DFT results

AuIr2Te4 (Fd-3m)
functional: r2SCAN+rVV10
average Bader volume of Au: 28.9 Å³
average Bader volume of Ir: 20.2 Å³
average Bader volume of Te: 26.5 Å³